- AlLa on an a-Al2O3 substrate: DFT-r2SCAN (remark: a learned potential made the glass) work function of the separated electrode 2.61 eV, unrelaxed interfacial separation energy per unit area 2.37 J/m²
- cubic In7GaP8 (#216): HSE06 with spin-orbit coupling where it matters, over all directions electron effective mass 0.11 mₑ
- I4/m Nb4N5(001) on Fm-3m PbSe(100): r2SCAN+rVV10 (remark: this method failed a lab check: work of separation) work of separation per unit area 0.906 J/m²
- P4/nmm BiOF(001)/Fd-3m Si(100), fit 3: r2SCAN+rVV10 shortest interatomic distance across the interface 1.66 angstrom, interfacial dipole -0.187 eV
- Immm Nb3B4(001) on R-3m NaYS2(0001): r2SCAN+rVV10 shortest interatomic distance across the interface 2.55 angstrom, interfacial dipole 3.02 eV
- monoclinic LaMoN3 (#15): DFT-r2SCAN net spin moment 0.00 μ_B/atom
- Cmcm NiB(010)/Fm-3m GeTe(100): r2SCAN+rVV10 shortest interatomic distance across the interface 2.41 angstrom, interfacial dipole 0.874 eV
- Fm-3m LaBi(100)/Fm-3m CoSi2(111): r2SCAN+rVV10 work of separation per unit area 1.49 J/m², shortest interatomic distance across the interface 2.86 angstrom, interfacial contact potential -1.40 eV
- I4/mmm In(110)/Pbca HfO2(010) Schottky contact, fit 2: r2SCAN+rVV10 with HSE06 band edges (remark: this method failed a lab check: a barrier's change between two metals on one substrate) Schottky barrier to the conduction band 1.44 eV, Schottky barrier to the valence band 4.57 eV
- I-42d CuBS2(101) covered by I-42d CdSnP2(101), fit 2: r2SCAN+rVV10 with HSE06 band edges valence band offset E_v(CdSnP2) − E_v(CuBS2) 0.380 eV, conduction band offset E_c(CdSnP2) − E_c(CuBS2) -1.16 eV
- a-Sc2Ti2O7/4H-SiC: dielectric-dependent PBE0 (remark: a learned potential made the glass) theoretical dielectric film band gap (E_g) 5.09 eV
- Pm-3m YAg(110)/P63/mmc InSe(0001) Schottky contact: r2SCAN+rVV10 with HSE06 band edges (remark: this method failed a lab check: a barrier's change between two metals on one substrate) Schottky barrier to the conduction band 0.841 eV, Schottky barrier to the valence band 0.280 eV
- P-3m1 La2O3(0001)/Pmn21 AgCu2PS4(110): r2SCAN+rVV10 work of separation per unit area 0.426 J/m², shortest interatomic distance across the interface 1.94 angstrom, interfacial dipole -0.677 eV
- Hf3Mo on an a-ZrO2 substrate: r2SCAN with HSE06 band edges (remark: a learned potential made the glass; doubtful) Schottky barrier to the valence band 4.25 eV
- Pnma IrSi(010)/Immm Na2PtO2(011) Schottky contact: r2SCAN+rVV10 with HSE06 band edges (remark: this method failed a lab check: a barrier's change between two metals on one substrate) Schottky barrier to the conduction band 2.38 eV, Schottky barrier to the valence band 0.808 eV
- BaSi3 on an a-HfO2 substrate: r2SCAN with HSE06 band edges (remark: a learned potential made the glass; doubtful) Schottky barrier to the valence band 4.59 eV
- Cr(110)/corundum-structured In2O3(01−12): r2SCAN+rVV10 (remark: this method failed a lab check: a work of adhesion's change between two substrates) interface separation energy 3.04 J/m², adhesion energy W_ad (capped at twice the metal's surface energy) 3.04 J/m², wetting angle 91.7 degrees
- AlN/In0.0625Al0.8125Ga0.125N interface, strained to AlN (0001): HSE06 + spin-orbit coupling conduction band offset E_c(In0.0625Al0.8125Ga0.125N) − E_c(AlN) -0.656 eV, theoretical band gap of AlN 5.64 eV, theoretical band gap of In0.0625Al0.8125Ga0.125N 4.74 eV
- Fm-3m Pd(100)/I-4 ZnIn2Te4(001) Schottky contact, fit 2: r2SCAN+rVV10 with HSE06 band edges (remark: this method failed a lab check: a barrier's change between two metals on one substrate) Schottky barrier to the conduction band 0.948 eV, Schottky barrier to the valence band 0.499 eV
- Amm2 KNbO3(010) covered by Pmc21 ScAlN2(010) [wurtzite (10-10)], fit 2: r2SCAN+rVV10 with HSE06 band edges valence band offset E_v(ScAlN2) − E_v(KNbO3) 1.81 eV, conduction band offset E_c(ScAlN2) − E_c(KNbO3) 2.72 eV
- Fd-3m Si(110) covered by Cmc21 Cs2Se3(010), fit 3: r2SCAN+rVV10 with HSE06 band edges valence band offset E_v(Cs2Se3) − E_v(Si) -0.693 eV, conduction band offset E_c(Cs2Se3) − E_c(Si) -0.170 eV
- orthorhombic MgCuGa (#38): DFT-r2SCAN (remark: the crystal is unstable) −ΔE for reaction with Mg(s) 0.25 eV per Mg atom
- P4/nmm BaHCl(001) on Pm-3m SrTiO3(100): r2SCAN+rVV10 work of separation per unit area 0.395 J/m², shortest interatomic distance across the interface 2.64 angstrom, interfacial dipole 0.203 eV
- Fm-3m Au(110)/Pnma SrHfO3(001), fit 2: r2SCAN+rVV10 shortest interatomic distance across the interface 2.14 angstrom, interfacial dipole 0.727 eV